Calculated properties

With r2SCAN on r2SCAN+rVV10 geometries, we obtain for a surface Si atom (bonded to 3 N and H; 0.3 Å below the adsorbate-free surface's top heavy atom) beside intact adsorbed GeH4 on pristine β-Si₃N₄(0001) (coverage 0.67 per nm²) (remark: the surface is metastable, as it has a lower form; at best metastable, as a reacted form is lower) a Si Bader charge (ground state) of 2.95 e and a Bader charge on Si in the core-hole state, including the charge of the hole of 2.71 e. With r2SCAN on r2SCAN+rVV10 geometries, we obtain for a surface Si atom (bonded to 3 Si, and to C of the adsorbate; 2.0 Å below the adsorbate-free surface's top heavy atom) beside reacted CF2 (turned into CClF2 (with Cl from the slab, on Si)) on Cl/Si(111) (1 ML, one Cl on each top Si) (coverage 0.87 per nm²) (remark: other products may be lower) a Si Bader charge (ground state) of 0.57 e and a Bader charge on Si in the core-hole state, including the charge of the hole of -0.77 e.